Simulation summary

monoclinic ScBi3Se6 (space group P2_1/m, monoclinic) by DFT (PBEsol) => reciprocal of the direction-averaged inverse hole effective mass 0.861 m_e, G_VRH 12.99 GPa, E_Hill 35.21 GPa, isotropic Poisson ratio (VRH) 0.355, vL (polycrystal) 2.853 km/s
cubic K2HfTaO6 (space group Fm-3m, cubic), Rb-for-K substitution, 1 in 8 by DFT (r2SCAN) => a-axis length 8.151 Å, average distance from the dopant site to its 12 nearest neighbors 2.903 Å, volumetric strain based on volume per atom 0.379 %
orthorhombic CuGeO3 (space group Pmma), Sb substituting for Ge, 12.5% Sb by r2SCAN50 (remark: not the ground state) => calculated E_LUMO − E_HOMO 3.494 eV, net spin magnetisation per cell 7 μB, maximum spin magnetic moment on a single atom 0.870 μB
rhombohedral PbCdSe2 (space group R3m, rhombohedral) by SCAN+rVV10 => calculated largest energy gap near the Fermi level 1.250 eV, calculated E_LUMO − E_HOMO 1.250 eV
Sr2GaAl7 (space group P-4m2), neutral Al-on-Ga antisite, 40-atom cell by DFT (r2SCAN) => density of states within about 0.4 eV of the Fermi energy 0.238 states/eV per atom
tetragonal TlHBr2(100) surface (space group I4/mcm, tetragonal), 11.0 Å film by DFT (PBEsol) => CBM depth below vacuum 3.6 eV
orthorhombic TaRh6Pt5 (space group Cmmm, orthorhombic) by MACE-MPA-0 (machine-learned potential) => cell volume per atom 15 Å3/atom
B1 CdS, Se-for-Cd substitution, 1 in 27 by MACE-MPA-0 (machine-learned potential) => substitution energy E_sub 2.1 eV
tetragonal Nb5Cr4Al(110) surface (space group P4/mmm, tetragonal), 8.8 Å film by DFT (PBEsol) => calculated Eg 0.0 eV
orthorhombic LuCoH3(100) surface (space group Cmcm, orthorhombic), 5.3 Å film by HSEsol => maximum spin magnetic moment on a single atom 1.806 μB
Cd2Hg2Se3Te (space group R3m), Br substituting for Te, 1 in 4 by DFT-LDA => calculated E_LUMO − E_HOMO 0.000 eV
monoclinic Ge2SeTe(010) surface (space group Cm, monoclinic), 6.1 Å film by PET-MAD-S 1.6 (machine-learned potential) => γ_surf 0.4 J/m²